Simulation summary

CoNi, (001)-oriented slab, approximately 8 Å in thickness, {10-11}-oriented in the parent hexagonal frame, iridium in place of the outermost cobalt / DFT (r2SCAN) / electron work function: 5.31 eV
Sn2Si2Ge3 (space group Cm) / hybrid DFT (HSE06) (remark: doubtful: the run may have ended in a false, metastable or unconverged electronic or spin state) / calculated electronic gap between occupied and empty levels: 0.197 eV
Zn8S4Se3Te (space group Pmm2), neutral selenium-on-sulfur antisite defect (SeS) (site 2 of 2), 32-atom supercell, elemental reference states / hybrid DFT (HSE06) / energy of formation: 0.15 eV
MgAu5Ag2 (space group C2/m), neutral Mg vacancy, 32-atom cell / hybrid DFT (HSE06) / D(E) averaged from about 0.4 eV below to about 0.4 eV above EF: 0.254 states/eV per atom
Cu3BiSe4 (space group Pmn21), Cd substituting for Cu (site 1 of 2), 1 in 12 / DFT (r2SCAN) / D(E) averaged from about 0.4 eV below to about 0.4 eV above EF: 0.602 states/eV per atom
Hf2MoFe3 (space group R-3m), neutral molybdenum vacancy (VMo), 24-atom supercell, elemental reference states / hybrid DFT (HSE06) (remark: not the ground state; doubtful: it includes the strain energy of another functional's geometry) / energy of formation: 2.05 eV
Mg2CdHgTe4 (space group I-4), I substituting for Te, 1 in 16 / PET-OMat-S (machine-learned potential) / energy of substitution: -0.04 eV
LaZnIn (space group P31m), gallium on the zinc site (GaZn) (next to 3 In and 6 La), 1/9 substitution / DFT (PBEsol) / D(E) averaged from about 0.4 eV below to about 0.4 eV above EF: 0.682 states/eV per atom
Ga3NPAs (space group Imm2), (0 1 0)-oriented surface, slab thickness = 7.4 Å / AM05 / ionisation energy: 4.56 eV
copper germanium telluride (space group Fdd2), neutral germanium vacancy (VGe), 24-atom supercell, elemental reference states / r²SCAN+SOC (remark: doubtful: it includes the strain energy of another functional's geometry) / energy of formation: 0.93 eV
Ca3Mg7Ag4 (space group C2/m), neutral Mg interstitial, 42-atom cell / hybrid DFT (HSE06) / D(E) averaged from about 0.4 eV below to about 0.4 eV above EF: 0.445 states/eV per atom
FrLiZnPo2 (space group I-4m2), (1 0 0)-oriented surface, slab thickness = 9.1 Å / SG4 (remark: doubtful: it includes the strain energy of another functional's geometry) / surface energy per unit area: 0.25 J/m²